| compound | system | functional | remark | (-1/-2) charge transition level above the VBM of amorphous La2O3 [eV] | conduction band minimum of amorphous La2O3 minus the (-1/-2) charge transition level [eV] | (-1/-2) charge transition level above the VBM of amorphous SiO2 [eV] | conduction band minimum of amorphous SiO2 minus the (-1/-2) charge transition level [eV] |
|---|---|---|---|---|---|---|---|
| interstitial O near the interface of amorphous La2O3 on amorphous SiO2 | 4.8 Å into the amorphous SiO2 from interface 2, bonded to 1 O + 1 Si at charge 0, bonded to 2 Si at charge -2 | HSE06 hybrid DFT | one site in one model; one charge is only metastable; includes a wider rearrangement of the stack; the defect moves or rebonds away from this site; not converged with the cell's size; its depth differs with its charge; this method missed its lab check | -0.43 | 5.15 | 1.78 | 5.69 |